DFT results

(100)-oriented AlCrTaO6 surface in #102, 3 O termination above AlCrTa
functional: DFT (r2SCAN)
work function: 6.57 eV